According to r2SCAN with semicore states, an O atom (bonded to 2 In and 2 Zn at 1.97 to 2.19 Å) in amorphous InGaZnO4 (cooled at 270 K/ps) (defect-free, quenched sample 5) (remark: such values missed their lab check; a learned potential made the glass) has a C_Q(¹⁷O) of -1.88 MHz.

According to HSE06 on r2SCAN geometries, an O atom (bonded to 3 In and 1 Zn at 1.93 to 2.21 Å) in amorphous In-Ga-Zn-O (In:Ga:Zn = 2:1:1) (pristine structure from quench run 6) (remark: such values missed their lab check; a learned potential made the glass; the sign means little, as η is near 1) has a C_Q(¹⁷O) of -1.62 MHz.